First-principles data

N at the Σ7 (0001) twist boundary in hexagonal close-packed Ru, solute concentration at the boundary of 1 atom/1.33 nm² by RPBE (remark: the same calculation in r2SCAN missed its lab check) => solute binding energy at the most stable site relative to an interstitial site in bulk Ru, negative if bound -1.38 eV
non-crystalline In-Zn oxide of metal composition In:Zn = 1:3, O atom (bonded to 1 In and 3 Zn; 1.64 Å from the defect) at interstitial H (charge +1; as a hydroxyl; nearest metals Zn at 2.1 Å, Zn at 2.4 Å, In at 2.6 Å, In at 2.7 Å and Zn at 2.7 Å) by LAK on r2SCAN geometries (remark: such values missed their lab check; a learned potential made the glass; includes a lasting rearrangement of the glass) => C_Q(¹⁷O) -3.62 MHz
the reaction CH3CCHC* → CH2CCHC* + H* on Rh(111) by harmonic transition-state theory on RPBE//rev-vdW-DF2 => log10 of the rate constant of the forward reaction in s⁻¹ at 200 °C 7.4, log10 of the rate constant of the forward reaction in s⁻¹ at 300 °C 8.3, log10 of the rate constant of the forward reaction in s⁻¹ at 400 °C 8.9, log10 of the backward rate constant in site⁻¹ s⁻¹ at 300 °C and unit coverages 7.8
gaseous HfCl2(OtBu), name: (tert-butoxo)dichlorohafnium by ωB97M-V//ωB97X-D3(BJ) => E(cation//cation) − E(cation//neutral) -0.28 eV, E(anion, optimized) − E(anion, neutral geometry) -0.03 eV
the gas-phase ion-pair formation e⁻ + SiH3(OEt) → SiH3⁻ + OEt⁺ (rearranged) + e⁻ by B2GP-PLYP-D3(BJ)//ωB97X-D3(BJ) (remark: not checked against measurements) => minimum energy thermochemically required for the reaction at 0 K 9.74 eV
adlayer of Me-amd on Ni/Si-terminated NiSi(010) (axes b < a < c), 1.73 nm² cell, Me-amd: N,N'-dimethylacetamidinate by rev-vdW-DF2 (remark: not checked against measurements) => adlayer formation energy per adsorbate at 0.6 nm⁻², from CH4(g), NH3(g) and H2(g) 2.12 eV, adlayer formation energy per adsorbate at 1.2 nm⁻², from CH4(g), NH3(g) and H2(g) 2.24 eV, adlayer formation energy per adsorbate at 1.7 nm⁻², from CH4(g), NH3(g) and H2(g) 2.36 eV, adlayer formation energy per adsorbate at 2.3 nm⁻², from CH4(g), NH3(g) and H2(g) 2.47 eV, adlayer formation energy per adsorbate at 2.9 nm⁻², from CH4(g), NH3(g) and H2(g) 2.58 eV, adlayer formation energy per adsorbate at 3.5 nm⁻², from CH4(g), NH3(g) and H2(g) 2.83 eV
bond scission in a free CuCl(N2) molecule to form CuCl and N2 by B2GP-PLYP-D3(BJ)//ωB97X-D3(BJ) (remark: not checked against measurements) => bond dissociation energy at 0 K 1.17 eV
gas-phase reaction La(NH2)3 → La(NH2)2 + NH2 by a collision-limit estimate on PBE0-D3(BJ) (remark: not checked against measurements) => log10 of the upper limit to the high-pressure-limit rate constant (s⁻¹) at 200 °C -23.2, log10 of the upper limit to the high-pressure-limit rate constant (s⁻¹) at 300 °C -15.9, log10 of the upper limit to the high-pressure-limit rate constant (s⁻¹) at 400 °C -10.9
amorphous Si3N4 surface with 4.3 NH2 nm⁻² and 4.3 NH nm⁻², reaction N-H* + AlCl3 → N-AlCl2* + HCl, 1.16 nm² supercell, gas pressure 10 Pa by transition-state theory on rev-vdW-DF2//r2SCAN+rVV10 (remark: this method missed its lab check on sticking probabilities; its edge-sharing tetrahedra may be unusually reactive; one patch of a glass that a learned potential made; the adsorbed by-product has given its proton to another atom; the slab has a lower form) => log10 of net reaction events per site per second at 150 °C, disregarding competing reactions -0.1, log10 of net reaction events per site per second at 250 °C, disregarding competing reactions 2.5, log10 of net reaction events per site per second at 350 °C, disregarding competing reactions 3.9, log10 of net reaction events per site per second at 450 °C, disregarding competing reactions 4.2
AlF2(ads) → AlF(ads) + F(ads) on RhAl(110) with mixed Al/Rh termination by rev-vdW-DF2 (remark: this method missed its lab check) => forward activation barrier from the adsorbed reactant 0.85 eV
aqueous species H2S2O3, singlet, protonated at S and sulfuryl O; ligand, in any protonation state: thiosulfate by B3LYP-D4/C-PCM with no outer waters => bond length r(O-H) at the H bearing the most positive charge 0.981 Å, E_ZPE 87.7 kJ mol⁻¹
a-HfO2 with a surface OH coverage of 6.7 per nm², reaction BuPO3H2 → O2P(OH)Bu* + H* (by O-H scission; BuPO3H2 = butylphosphonic acid), in-plane cell area 1.19 nm² by rev-vdW-DF2//r2SCAN+rVV10 (remark: r2SCAN+rVV10 missed its lab check on barriers; a lower path may exist; one patch of a glass that a learned potential made) => energy barrier with respect to the adsorbed state 0.00 eV, ETS − E(separated reactants) -1.91 eV
non-crystalline Ga-Zn oxide of metal composition Ga:Zn = 2:1, H atom (neighbours Ga at 1.63 Å (which has 3 O), Zn at 1.92 Å (3 O); nearest O at 2.65 and 2.71 Å) at an O vacancy holding one H (charge 0; as H on metal; the missing O was bonded to 2 Ga and 1 Zn; nearest metals Zn at 1.9 Å, Ga at 2.0 Å, Ga at 2.5 Å, Ga at 2.7 Å and Ga at 3.2 Å) by LAK on r2SCAN geometries (remark: not checked against measurements; a learned potential made the glass; this form is never the stable one in HSE06) => isotropic part of the ¹H hyperfine tensor 21.8 MHz, principal value of A(¹H) with the smallest magnitude 18.7 MHz, ¹H hyperfine interaction along the principal axis of second-strongest coupling 20.6 MHz, largest-magnitude principal value of the ¹H hyperfine tensor 26.0 MHz
GaN (P63mc) with Ge on 2.78% of the Ga sites (1.2×10²¹ cm⁻³), periodic array of neutral dopants, at the undoped r2SCAN lattice, no spin-orbit coupling by LAK on r2SCAN geometries (remark: the same calculation in HSE06 missed its lab check) => calculated doping-induced band gap change between the host-like band edges -0.073 eV
α-Al2O3, substitutional mercury impurity at the aluminum site, ground-state configuration in each charge state by DFT-HSE06 (remark: not checked against measurements) => charge-state transition level (+/0) referenced to the VBM 1.60 eV, dε(+1/0)/dP, referenced to the VBM 6 meV/GPa, d(EC − ET)/dp, +1/0 level 46 meV/GPa
Ba-doped tetragonal (P42/nmc) HfO2 with Ba on 3.12% of cation sites and compensating vacancies on 1.56% of O sites, 0 GPa, Hf31BaO63 quasirandom supercell, single configuration by r2SCAN+rVV10 (remark: the tetragonal cell is distorted, and is tetragonal only on average) => average Bader charge per Ba atom 1.54 e, average Bader charge per Hf atom 2.73 e, average Bader charge per O atom -1.37 e